According to r2SCAN+rVV10, an F atom (in ClF2; bonded to Cl) of reacted ClF3 (split into ClF2 (on O and Zn) and F (on Zn)) on clean wurtzite ZnO(10-10) (surface coverage 0.75 nm⁻²) (remark: other products may be lower) has a bond length F-Cl of 1.79 Å and a height above the adsorbate-free surface's top heavy atom of 1.8 Å.